| compound | symmetry | case | method | remark | result |
|---|---|---|---|---|---|
| RhAsP | P21 | - | HSE06 | - | theoretical band gap 0.9 eV |
| Zn3SSeTe (100) | Imm2 | 8.1 Å thin film | HSE06 | - | theoretical band gap 2.5 eV |
| NbCo2 | Fd-3m | Na at the Nb position, substitution level 1/8 | r2SCAN | doubtful: the cells may be in different spin or electronic states, so their differences needn't come from the stated change | substitution energy 0.2 eV |
| RhP3 | Im-3 | neutral P-on-Rh antisite, 32-atom cell, Rh-rich | r2SCAN | - | defect formation energy 5.1 eV |